Compound  Case  Method  Remark  Segregation energy ΔE_seg from the energetically preferred site in bulk CuAl2 (negative = attractive) [eV]
interstitial O at the asymmetric 31° grain boundary (-5 -3 4)/(-3 2 1) in θ-CuAl2  site ranked 63 of 88 from the most stable by a learned potential, 0.91 solute atoms per nm²  r2SCAN  not checked against measurements  1.30